Calculated properties

| crystal | system | method | kinetic energy of the Al(OH) along the normal (at 79.76 fs) [eV] | kinetic energy of the Al(OH) along the normal (at 104.53 fs) [eV] |
|---|---|---|---|---|
| AlN (10-10) bearing one OH on every topmost Al atom and one H on every topmost N atom | recoil ejection of Al(OH) from the surface, T = 0 K, supercell area 0.93 nm², one trajectory following a 15.55 eV outward normal recoil of the whole Al(OH) species, with its Al atom 2.16 Å deeper than the topmost atom and 3 Al–N bonds to the surface | r²SCAN molecular dynamics | 0.97 | 0.94 |